Calculated properties

compound, space group, case, theory, remark, result
Sr₂Bi₂O₂Se₃, #12, "(010) face, 8.1 Å thick", HSE12, -, calculated VBM–CBM gap 2.54 eV
Sm2O3, P-3m1, -, r2SCAN-L, -, net spin moment 2.00 μB/atom
InGaS₂Se, #8, -, HSE06, -, ΔEf -0.69 eV/atom
Sc₃AuAl₂, #123, "(110) face, 4.8 Å thick", r2SCAN, -, average nearest-neighbor distance 2.823 Å; geometric slab thickness excluding atomic radii 3.301 Å; minimum interatomic distance 2.747 Å
CaNiPt3O8, R-3m, "neutral Ni-on-Pt antisite, 26-atom cell", r2SCANh, -, calculated largest energy gap near the Fermi level 1.433 eV; calculated E_LUMO − E_HOMO 1.433 eV; total spin moment per cell 4 Bohr magnetons; highest spin moment of any atom 1.748 Bohr magnetons
Sc₂TiVO₆, #146, "neutral vanadium vacancy defect, calculated in a cell of 40 atoms", LDA, not the ground state, total spin moment per cell 7 Bohr magnetons; highest spin moment of any atom 1.469 Bohr magnetons
K2NaCrH6, Fm-3m, "(110) surface, 5.7 Å film", PBEsol, -, ionisation energy 3.86 eV
Hf₂Ta₃Ge₄, #14, -, HSE12, -, density of electronic states g(E) within roughly 0.4 eV on either side of the Fermi level 0.279 states/eV per atom